DFT results

Calculations on monoclinic Mg2CdSnO4 (Pm) with rev-vdW-DF2 yield a volume of 13 Å³ per atom.

Calculations on monoclinic GeSiN2O (Cm) with PET-OMAD-S+D3(BJ) (machine-learned potential) yield a volume of 13 Å³ per atom.